Computed values

r²SCAN on HSE06 geometries run on 4H-SiC, Nb replacing Si (NbSi), 4H polytype, charge -1, spin 1, on the quasi-cubic site of Si, about C3v symmetry, nucleus: Si with 4 C at 1.83 to 1.90 Å, 3.13 Å from the atom with the most spin, mean of 6 alike finished: ∫(ρ↑ − ρ↓) dV over the atom's Voronoi cell = 0.020 electrons
r²SCAN on HSE06 geometries run on monoclinic HfO₂ [#14], complex formed by Al replacing Hf and W replacing Hf (AlHf–WHf), charge -2, spin 3/2, about C1 symmetry, nucleus: W with 6 O at 2.02 to 2.23 Å, part of the defect and with the most spin finished: ∫(ρ↑ − ρ↓) dV over the atom's Voronoi cell = 2.215 electrons